DFT results

## ThFe2SiC in #63
DFT (PBEsol) results
incompressibility: 196 GPa

## MgPd3 in #139
DFT (r2SCAN) results
incompressibility: 143 GPa

## Tl2MoO4 in #5
r2SCAN+rVV10 results
incompressibility: 29 GPa

## cubic RuO4
DFT (r2SCAN) results
incompressibility: 10 GPa

## Ba2PbOsO6 in C2/m
DFT (r2SCAN) results
incompressibility: 106 GPa

## LaFeGe in P-1
DFT (r2SCAN) results
incompressibility: 65 GPa

## NdAgSn in #186
r2SCAN+rVV10 results
incompressibility: 77 GPa

## Al2TeSe4 in I4/m
r2SCAN+rVV10 results
incompressibility: 27 GPa

## Sr2Pt3Ga5 in Ibam
DFT (r2SCAN) results
incompressibility: 95 GPa

## Ti6VIr5 in #65
DFT (r2SCAN) results
incompressibility: 230 GPa

## In7AlAs8 in #216
DFT (r2SCAN) results
incompressibility: 60 GPa

## ScHf3N4 in #12
DFT (r2SCAN) results
incompressibility: 264 GPa